Calculated properties

formula & system & method & remark & result \\
\hline
InGaZnO4 in the amorphous phase & In atom (bonded to 5 O; 3.85 Å from the defect) at interstitial H (charge +1; as a hydroxyl; nearest metals Ga at 2.3 Å, In at 2.7 Å, In at 2.8 Å, Ga at 2.8 Å and In at 3.0 Å) & r²SCAN & such values missed their lab check, which had only other elements; a learned potential made the glass & ¹¹⁵In nuclear quadrupole coupling constant (C_Q) 334 MHz; asymmetry parameter η of the electric field gradient tensor 0.57 \\
a-SiO2 (4.1 OH/nm²) & band of the O-H stretch of OH bonded to Si (2 modes per cell) at the reacting site before the step O-H* + SiMe3(NMe2) → O-SiMe2(NMe2)* + CH4, supercell cross-section 1.5 nm² & rev-vdW-DF2 & not checked against measurements; one small patch, and a learned potential made the glass & IIR per cell (E ⊥ surface) 60 km/mol \\